DFT results

PBEsol+SOC run on MgGdPd4In2 (R-3m) finished: density of states within about 0.2 eV of the Fermi energy = 0.390 states/eV per atom, maximum site-projected spin moment = 6.762 μ_B, largest single-atom μ_orb (magnitude) = 0.039 μ_B
LDA run on Fe2InSi (P4/mmm), magnetic ordering: ferromagnetic finished: net magnetic moment μ = 0.3 μ_B/atom
r²SCAN run on HfPd2Se6 (C2/m), (010) biaxial strain, ε = +2% finished: computed direct band gap = 0.645 eV
r²SCAN run on Fe2Pd3Au (P4/mmm), magnetic ordering: ferromagnetic finished: density of states within about 0.4 eV of the Fermi energy = 0.636 states/eV per atom, spin polarisation near the Fermi level = -59.21 %, maximum site-projected spin moment = 3.237 μ_B
SevenNet-0 (machine-learned potential) run on La2YIn3S6 (C2/m) (remark: without LO-TO splitting) finished: highest phonon wavenumber at q = 0 (without LO–TO splitting) = 237 cm^-1
SevenNet-0 (machine-learned potential) run on Ir3Ru4 (Imm2) finished: average volume per atom = 14 Å^3/atom
HSE run on Mn2Hg5Ga (Pbam) (remark: not the ground state) finished: net magnetic moment μ = 0.0 μ_B/atom
MGGAC run on K3NiO2 (P42/mnm), (110) biaxial strain, ε = -3% finished: net magnetic moment μ = 0.2 μ_B/atom